## Cr3CAs (space group Cmcm), (110) surface, 5.6 Å film
HSE results
remark: not the ground state; doubtful
work function: 3.90 eV

## monoclinic Al7Ga5 (space group C2/m, #12), (100) surface plane, 13.1 Å slab
vdW-DF-cx results
work function: 4.08 eV

## triclinic Mo9Ta2 (space group P-1, #2), (100) surface plane, 15.5 Å slab
r²SCAN results
work function: 4.06 eV

## hexagonal FeSc6Se2 (space group P-62m, #189), (10-10) surface plane, 12.7 Å slab
GGA-PBEsol results
work function: 3.15 eV

## monoclinic WTa10 (space group C2/m, #12), (001) surface plane, 6.2 Å slab
r2SCAN+D3(BJ)-ATM results
work function: 3.78 eV

## orthorhombic AuPd4W (space group Pmmm, #47), (110) surface plane, 9.1 Å slab
MS-PBEl results
work function: 4.92 eV

## WNbS3Se, substitutional bismuth impurity at the selenium site (Bi_Se) in a sheet, 1 out of 6
r2SCAN+SOC results
remark: doubtful
work function: 5.90 eV

## tetragonal AgPt4 (space group I4/m, #87), (101) surface plane, 9.9 Å slab
r2SCAN+rVV10 results
work function: 5.20 eV

## cubic SnTi4Te8 (space group F-43m, #216), (001) surface plane, 11.2 Å slab
r²SCAN results
remark: doubtful
work function: 4.83 eV

## tetragonal RuTi2B2 (space group P4/mbm, #127), (100) surface plane, 8.7 Å slab
r²SCAN results
work function: 3.84 eV

## orthorhombic PtRu6Ta5 (space group Immm, #71), (001) surface plane, 19.0 Å slab
r2SCAN+SOC results
work function: 4.73 eV

## tetragonal NiMoNb2 (space group P4/mmm, #123), (110) surface plane, 6.8 Å slab
r²SCAN results
work function: 4.55 eV

## orthorhombic BiCu3S4 (space group Pmn21, #31), (010) surface plane, 13.0 Å slab
GGA-PBEsol results
work function: 4.76 eV

## tetragonal RuLaNAs (space group P4/nmm, #129), (100) surface plane, 6.1 Å slab
GGA-PBEsol results
work function: 3.53 eV

## cubic In2RhIr (space group Fm-3m, #225), (110) surface plane, 11.3 Å slab
GGA-PBEsol results
work function: 4.82 eV

## η-AuSn4 (space group Ccce), (001) surface, 9.8 Å film
optB88-vdW results
work function: 4.45 eV

## GaCuAu4, slab cut parallel to the (010) plane, ~11 Å thick ({001} of the parent tetragonal lattice), outermost Au replaced by Pd
HSEsol results
remark: doubtful
work function: 4.96 eV

## monoclinic Ir2Lu5 (space group C2/c, #15), (110) surface plane, 11.6 Å slab
HSE results
work function: 3.15 eV

## TiV2 (space group P63/mmc), (10-10) surface, 8.7 Å film
SOGGA results
work function: 3.99 eV

## tetragonal InPt2Ti2 (space group P4/mbm, #127), (100) surface plane, 3.7 Å slab
HSEsol results
work function: 4.24 eV

## MnAlSi (space group Pnma), (010) surface, 6.0 Å film
GGA-PBEsol results
work function: 4.40 eV

## VNbO4 (space group Cmm2), (100) surface, 9.9 Å film
GAM results
work function: 4.41 eV

## Cu4RuY5, slab cut parallel to the (110) plane, ~7 Å thick, outermost Cu replaced by Pd
GGA-PBEsol results
work function: 3.49 eV

## Ru5TaSi4, slab cut parallel to the (101) plane, roughly 9 angstroms thick, using the ordered phase's crystallographic axes, outermost ruthenium atoms replaced by cobalt
GGA-PBEsol results
work function: 4.83 eV